First-principles data

Calculations on Nb1 Ta1 Ti2 W4 (space group P2/m) with PBEsol yield a density of states within about 0.2 eV of the Fermi energy of 1.151 states/eV per atom, a G$_{H}$ of 70.56 GPa and an isotropic Young's modulus in the Voigt–Reuss–Hill (VRH) scheme of 192.1 GPa. With PBE, we obtain for Pb1 Sn3 Te4 (space group Pm$\bar{3}$m) a mean atomic volume of 33.6 A^3/atom.